Computed values

According to r2SCAN, MgAlTiS4 (Imma, no. 74) has a Vzz(Mg) of 0.45 ×10²¹ V/m², a quadrupole asymmetry parameter for magnesium of 0.36, an absolute value of the nuclear quadrupole coupling constant of magnesium of 2.19 MHz, a highest Mg NQR frequency of 0.640 MHz, a Vzz(Al) of -0.35 ×10²¹ V/m² and a quadrupole asymmetry parameter for aluminum of 0.65.
At the r2SCAN+rVV10 level, CoSc6Br10 (P-1) shows a Vzz(Co) of 12.2 ×10²¹ V/m², a quadrupole asymmetry parameter for cobalt of 0.05, an absolute value of the nuclear quadrupole coupling constant of cobalt of 124 MHz and a highest Co NQR frequency of 26.5 MHz.